{"formula": "GaAl3P4", "sg": "P-43m", "case": "W_i, ordered phase of the alloy", "xc": "r2SCAN with HSE06 band edges", "remark": "a lower state may be missing; spin-orbit coupling matters here, and is left out; less sure for a partly filled d or f shell; a charge may not be stable; an unsure finite-size correction", "transition level above valence band (+3/+2) [eV]": 0.13, "transition level below conduction band (+3/+2) [eV]": 2.18}
{"formula": "A-type La2O3", "case": "Co_La", "xc": "HSE", "remark": "less sure for a partly filled d or f shell; r2SCAN misplaces the host's 4f levels; the carriers may be the host's own; a charge may not be stable; the host's gap may be too narrow; this method missed its lab check", "transition level above valence band (+4/+3) [eV]": 0.70, "transition level below conduction band (+4/+3) [eV]": 4.54}
{"formula": "HfZrO4", "sg": "P2_1", "case": "Re_Hf, ordered phase of the alloy", "xc": "DD-RSH-CAM", "remark": "spin-orbit coupling matters here, and is left out; less sure for a partly filled d or f shell; an unsure finite-size correction", "transition level above valence band (-3/-5) [eV]": 5.75, "transition level below conduction band (-3/-5) [eV]": 0.97}
{"formula": "InAl3As4", "sg": "P-43m", "case": "P_Al, ordered phase of the alloy", "xc": "HSE", "transition level above valence band (+2/+1) [eV]": 0.83, "transition level below conduction band (+2/+1) [eV]": 1.32, "transition level above valence band (+1/0) [eV]": 1.16, "transition level below conduction band (+1/0) [eV]": 0.99, "transition level above valence band (0/-1) [eV]": 1.69, "transition level below conduction band (0/-1) [eV]": 0.46}